According to DD-RSH-CAM, F in an interstitial position in α-Ga2O3 [R-3c] (remark: a lower state may be missing; a further charge may be stable; this method missed its lab check) has a highest stable charge of 3 e and a lowest stable charge of -1 e.
According to DD-RSH-CAM, substitutional Ta on the Ga site in zincblende GaAs [F-43m] (remark: a charge may not be stable) has a highest stable charge of 2 e.
At the DD-RSH-CAM level, Be on Zn's site in wurtzite ZnO [P63mc] (remark: a further charge may be stable) shows a highest stable charge of 2 e and a lowest stable charge of 0.00 e.
According to DD-RSH-CAM, substitutional Ca on the Hf site in t-HfO2 (remark: a further charge may be stable) has a highest stable charge of 0.00 e and a lowest stable charge of -2 e.
According to r2SCAN with HSE06 band edges, substitutional Zn on the Li site in ferroelectric LiTaO3 (remark: a further charge may be stable; this method missed its lab check) has a highest stable charge of 1 e and a lowest stable charge of 0.00 e.
According to DD-RSH-CAM, substitutional Au on the Mo site in molybdenite (MoS2) [P63/mmc] has a highest stable charge of 0.00 e.
According to r2SCAN with HSE06 band edges, substitutional As on the Si site in C40 MoSi2 (remark: a further charge may be stable; this method missed its lab check) has a highest stable charge of 1 e and a lowest stable charge of 0.00 e.
According to DD-RSH-CAM, substitutional Rh on the B site in hexagonal BN (remark: a charge may not be stable) has a highest stable charge of 2 e.
At the DD-RSH-CAM level, substitutional Co on the Ba site in tetragonal BaTiO3 (remark: the perfect host is probably unstable at 0 K; the carriers may be the host's own; a charge may not be stable; a further charge may be stable; this method missed its lab check) shows a highest stable charge of 3 e.
At the HSE06 level, N on O's site in cubic SrTiO3 [Pm-3m] (remark: a further charge may be stable; not checked against measurements) shows a highest stable charge of 3 e and a lowest stable charge of -1 e.
At the HSE06 level, substitutional Ga on the Si site in zincblende Ge0.5Si0.5 [F-43m] (remark: not checked against measurements) shows a highest stable charge of 0.00 e and a lowest stable charge of -1 e.
At the r2SCAN with HSE06 band edges level, interstitial Au in bixbyite In2O3 [Ia-3] (remark: a lower state may be missing; a further charge may be stable; the carriers may be the host's own; a charge may not be stable) shows a highest stable charge of 4 e.
At the r2SCAN with HSE06 band edges level, substitutional vanadium on the Al site in Al7BN8 [Cm] (chemically ordered alloy, 4b site, 4 N neighbors, mean bond length 1.90 Å) (remark: this method missed its lab check) shows a highest stable charge of 2 e.
At the HSE06 level, substitutional Cu on the Be site in wurtzite BeO [P63mc] (remark: this method missed its lab check) shows a highest stable charge of 1 e.
At the r2SCAN with HSE06 band edges level, Fe in an interstitial position in ordered In0.125Al0.875N [Cm] (chemically ordered alloy) (remark: a lower state may be missing) shows a highest stable charge of 3 e and a lowest stable charge of 0.00 e.
At the r2SCAN with HSE06 band edges level, substitutional P on the O site in rocksalt MgO (remark: a further charge may be stable; this method missed its lab check) shows a highest stable charge of 5 e and a lowest stable charge of -1 e.